Computed values

We ran PBEsol on Ti2TaMoC3 in P-1 (+0.5% biaxial strain in the (010) plane) and found that its volume is 11.6 Å³/atom.
We ran r2SCAN on CoNiCu4Al4 in Cm (at 4.5 GPa) and found that its volume is 12.6 Å³/atom.
We ran r2SCAN on Co2Al3 in P-3m1 (+1% biaxial strain in the (11-20) plane) and found that its volume is 13.5 Å³/atom.
When Y<sub>2</sub>CoMnCSi<sub>2</sub> in Cm is calculated with PET-OMat-S (machine-learned potential), the volume is 15.6 Å³/atom.